Calculated properties

crystal  space group  functional  remark  E_form [eV atom⁻¹]  experimental value
Ba2AgCd4Al3  P-4m2  PET-OMat-S (machine-learned potential)  -  -0.20  -
cubic TiO2  Fm-3m  RPA@r2SCAN  -  -2.94  TiO2 (phase not stated): formation enthalpy = -939.7 kJ/mol (298.15 K)
ScS4  P4/mcc  HSE  doubtful: it includes the strain energy of another functional's geometry  -0.80  -
FeCoAs  F-43m  r²SCAN  doubtful  0.15  -
TaRh3  P63/mmc  MACE-MPA-0 (machine-learned potential)  -  -0.57  -
Zn4CdS2Se3  R3m  r²SCAN  -  -0.85  -
In4CoRu3La2  P-4m2  optB88-vdW  doubtful: it includes the strain energy of another functional's geometry  -0.02  -
Mg2C3  Pnnm  r²SCAN  -  -0.02  formation enthalpy = 79.5 kJ/mol (298 K)